Compound, Symmetry, Method, Remark, Formation energy referenced to the Pm-3m phases of PdCu and HgCu [meV/atom]
HgPd2Cu3 intermetallic, P-3m1, vdW-DF-cx, doubtful: it includes the strain energy of another functional's geometry, -43.77